DFT results

Formula  Space group  Case  Theory  Mean atomic volume [Å^3/atom]
Au2GeInLa2  P3m1  +1% axial strain in the [1-100] direction  PBEsol  24.2